ScAlN2 (P4/mmm), (110) surface, 4.3 Å film by PBE → electron affinity χ 2.5 eV
Li2IrIn (F-43m) by PBE → electronic density of states near the Fermi level (within about 0.4 eV) 0.318 states/eV per atom
rhombohedral Zn₂HgCdS₄ (R3m, no. 160), neutral mercury vacancy defect, 32-atom supercell by PBEsol → computed width of the largest electronic gap close to EF 1.079 eV, computed energy gap between occupied and unoccupied states 0.000 eV
rhombohedral AlGaIn₂P₄ (R3m, no. 160), substitutional mercury on the aluminum site, 1 out of 4 by RPBE (remark: doubtful) → cell spin magnetic moment 0.298 Bohr magnetons, maximum local spin moment 0.020 Bohr magnetons
GeSi13 (R3m) by PW91 (remark: doubtful: it includes the strain energy of another functional's geometry) → formation energy 0.0 eV per atom
triclinic Mg₄SiGe₃N₈ (P1, no. 1) by SevenNet-l3i5+D3(BJ) (machine-learned potential) → bulk modulus K 159 GPa
monoclinic NbTaP₂ (Cm, no. 8), neutral tantalum self-interstitial, 36-atom cell, chemical potentials of the pure elements by MACE-MPA-0 (machine-learned potential) → formation energy E_f 5.0 eV
orthorhombic Hg₂Zn₂S₃Se (Pmm2, no. 25), neutral sulfur vacancy defect (site 2 of 2), 32-atom supercell by PBE → computed width of the largest electronic gap close to EF 1.069 eV, computed energy gap between occupied and unoccupied states 1.069 eV
tetragonal Sc₂PBr₃ (P4/mmm, no. 123) by LDA → formation energy -1.6 eV per atom
monoclinic NiCoSi₄(100) slab (C2/m, no. 12), thickness t = 12.3 Å by PBE (remark: doubtful: it includes the strain energy of another functional's geometry) → surface energy σ 1.3 J m⁻²
YScInN3 (Imm2), (010) surface, 9.4 Å film by r2SCAN+rVV10 → electron affinity χ 2.4 eV
orthorhombic Al₅CuMoW (Cmmm, no. 65), neutral copper vacancy defect, +1.5% biaxial epitaxial strain on (110) (ordered-phase indexing), 32-atom simulation cell by PBE → electronic density of states near the Fermi level (within about 0.4 eV) 0.212 states/eV per atom
orthorhombic GaSc₂N₃ (Immm, no. 71) by r2SCAN+D3(BJ) → volume 11 Å3/atom
tiemannite (mercury(II) selenide) by PBEsol → computed Eg 0.0 eV; vs experiment: band gap 0.0 eV (zero-gap material)
TiNiGe2, (110) film, about 10 Å thick (on the ordered crystal's own axes), with Pt for the outermost Ni by PBE → electronic density of states near the Fermi level (within about 0.2 eV) 0.644 states/eV per atom
monoclinic TiSiGe (P2/c, no. 13) by PBEsol → electronic density of states near the Fermi level (within about 0.4 eV) 0.358 states/eV per atom
orthorhombic Y₂PF₃ (Cmmm, no. 65), substitutional carbon on the phosphorus site, 1 out of 4 by vdW-DF-C09 → cell spin magnetic moment 1 Bohr magnetons, maximum local spin moment 0.808 Bohr magnetons
orthorhombic PdPtSi₂(010) slab (Pmn2₁, no. 31), thickness t = 11.1 Å by PBEsol → average nearest-neighbor distance 2.411 angstrom, film thickness (nucleus to nucleus) 10.06 angstrom, shortest interatomic distance d_min 2.376 angstrom
rhombohedral Pb₂SeTe(112̄0) slab (R3̄m, no. 166), thickness t = 6.8 Å by LDA → work function 4.7 eV
monoclinic ZnHg₄Te₅ (Cm, no. 8) by PBEsol → cell parameter a 7.878 angstrom, lattice parameter b 4.548 angstrom, c-axis lattice parameter 18.75 angstrom
monoclinic GeSi₉ (Cm, no. 8), neutral silicon vacancy defect (site 9 of 9), 30-atom supercell by PBEsol → mean radial displacement of the defect's first coordination shell (positive outward) -0.317 angstrom, largest atomic shift in the host crystal 0.351 angstrom
monoclinic PtPdAs₄ (P2₁/c, no. 14) by LAK → electronic density of states near the Fermi level (within about 0.4 eV) 0.110 states/eV per atom
orthorhombic NbTaN₂(010) slab (Imm2, no. 44), thickness t = 7.2 Å by PBE → work function 4.8 eV
rhombohedral BiSbSeTe₂ (R3m, no. 160), atomically thin sheet, 1 layer thick by PBE+D3(BJ) → computed Eg^dir 1.240 eV